Zr adatom on ZrSi2(130) (C49 structure, Si-terminated), bulk-terminated, minimum-surface-energy termination; r²SCAN + transition-state theory with r²SCAN vibrations (remark: this method missed its lab check on pure metals' adatoms; its lowest form is Si vacancy plus Si adatom plus Zr adatom; a lower path may exist; may depend on the cell's size; uses lower magnetic states in which it wasn't relaxed; this ideal face wouldn't be stable in equilibrium); log10 of the defect diffusion coefficient along [001] in cm²/s at 300 °C: -10.9; base-10 logarithm of the surface mass-transport coefficient δD in cm³ s⁻¹ in the [001] direction at 100 °C, stoichiometric material: -46.1; base-10 logarithm of the surface mass-transport coefficient δD in cm³ s⁻¹ in the [001] direction at 300 °C, stoichiometric material: -33.2; base-10 logarithm of the surface mass-transport coefficient δD in cm³ s⁻¹ in the [001] direction at 400 °C, stoichiometric material: -29.7